First-principles data

Q: What does r²SCAN+rVV10 give for CoTlRb2Cl6 (Fm-3m, No. 225) (no spin)?
A: The theoretical density is 3.94 g/cc and the energy of cohesion is 3.24 eV atom⁻¹.

Q: What does DFT-r2SCAN give for Mn3AsTe2 (R-3m, No. 166)?
A: The theoretical density is 6.24 g/cc, the energy of cohesion is 3.30 eV atom⁻¹ and the electronic density of states at the Fermi level N(EF) is 0.28 per eV per atom.